Ti₃NbC₄ (Cmmm, no. 65) / r2SCAN / surface energy of the most stable facet and termination in the C-rich limit: 1.54 J/m² / work function of the most stable termination of the lowest-energy surface in the C-rich limit: 3.84 eV
HfTa₃C₂ (P3̄m1, no. 164), rich: C / r2SCAN / surface energy of the most stable facet and termination in the C-rich limit: 2.28 J/m² / work function of the most stable termination of the lowest-energy surface in the C-rich limit: 4.18 eV
HfNb₂C₂ (R3̄m, no. 166), rich: C / r2SCAN / surface energy of the most stable facet and termination in the C-rich limit: 2.20 J/m² / work function of the most stable termination of the lowest-energy surface in the C-rich limit: 4.08 eV
Ti₂SnC MAX phase / r2SCAN / surface energy of the most stable facet and termination in the C-rich limit: 1.03 J/m² / work function of the most stable termination of the lowest-energy surface in the C-rich limit: 5.04 eV
α-Nb₂C (Pnma, no. 62) / r2SCAN / surface energy of the most stable facet and termination in the C-rich limit: 2.89 J/m²
Hf₂MoC₃ (P3̄m1, no. 164) / r2SCAN / surface energy of the most stable facet and termination in the C-rich limit: 1.57 J/m² / work function of the most stable termination of the lowest-energy surface in the C-rich limit: 3.62 eV
ZrNb₂C₂ (Immm, no. 71) / r2SCAN / surface energy of the most stable facet and termination in the C-rich limit: 2.15 J/m² / work function of the most stable termination of the lowest-energy surface in the C-rich limit: 3.81 eV
Hf₃CdC₂ (P6₃/mmc, no. 194) / r2SCAN / surface energy of the most stable facet and termination in the C-rich limit: 0.94 J/m² / work function of the most stable termination of the lowest-energy surface in the C-rich limit: 4.31 eV
antiperovskite Y₃InC / r2SCAN / surface energy of the most stable facet and termination in the C-rich limit: 0.89 J/m² / work function of the most stable termination of the lowest-energy surface in the C-rich limit: 3.08 eV
Lu₃PbC₂ (P6₃/mmc, no. 194) / r2SCAN / surface energy of the most stable facet and termination in the C-rich limit: 0.69 J/m² / work function of the most stable termination of the lowest-energy surface in the C-rich limit: 3.38 eV
Nb3C2 (Immm) / r2SCAN / surface energy of the most stable facet and termination in the C-rich limit: 2.19 J/m² / work function of the most stable termination of the lowest-energy surface in the C-rich limit: 4.02 eV
Hf₂Mo₂C₃ (R3̄m, no. 166), rich: C / r2SCAN / surface energy of the most stable facet and termination in the C-rich limit: 1.69 J/m² / work function of the most stable termination of the lowest-energy surface in the C-rich limit: 3.78 eV